First-principles data

Within HSE06, CuIn4AlS8 [P-42m] (on the lattice of CuIn4AlSe8) (remark: without LO-TO splitting) is found to have a top optical phonon of 416 cm⁻¹.
YTaB4 [P6/mmm] was studied in optB88-vdW (remark: doubtful: it includes the strain energy of another functional's geometry), where its energy of formation equals -0.8 eV per atom.
AgCu2AsSe4 [I-42m] was studied in PBEsol, where its energy of formation equals -0.1 eV per atom.
Within AM05, Fe7Ga [I4/mmm] (+3% biaxial strain in the (110) plane) is found to have a net moment of 2.1 μB per atom.
Within SevenNet-0 (machine-learned potential), YScSi2 [Amm2] (remark: without LO-TO splitting) is found to have a top optical phonon of 330 cm⁻¹.
Ba10LaMg [I4/mmm] was studied in MACE-MPA-0 (machine-learned potential) (remark: doubtful: it relaxed to a cell whose proportions differ from the given one's by over 8%), where its bulk modulus equals 12 GPa.
Within r2SCAN, Nb3IrPt2 [P4/mmm] is found to have a volume of 16 Å³ per atom.
Within CHGNet 0.3.0+D3(BJ) (machine-learned potential), CuSeO3 [P-1] (at 2 GPa) (remark: not the ground state) is found to have a lowest optical phonon at the zone centre (negative if imaginary) of 78.06 cm⁻¹.
Within MS0, ordered Hg0.8Cd0.2S0.6Se0.4 [I4mm] is found to have a volume of 22 Å³ per atom.
CoAlRuCu [I4/mmm] was studied in PBEsol, where its net moment equals 0.4 μB per atom.
HfZrSi [P63/mmc] was studied in r2SCAN, where its volume equals 19 Å³ per atom.
Cs2LiAlCl6 [Fm-3m] was studied in PET-OMAD-S (machine-learned potential) (remark: without LO-TO splitting), where its top optical phonon equals 335 cm⁻¹.